Bi₂RuZr₃Sc₃ (P-62m) was studied in r2SCAN, where its mean Bader basin volume (Sc) equals 12.5 Å³, its mean Bader basin volume (Zr) equals 20.6 Å³, its mean Bader basin volume (Ru) equals 32.2 Å³ and its mean Bader basin volume (Bi) equals 35.2 Å³.
Ba2AgIn3Ga4 (P-4m2) was studied in r2SCAN, where its mean Bader basin volume (Ba) equals 27.9 Å³, its mean Bader basin volume (Ag) equals 25.0 Å³, its mean Bader basin volume (In) equals 26.7 Å³ and its mean Bader basin volume (Ga) equals 23.5 Å³.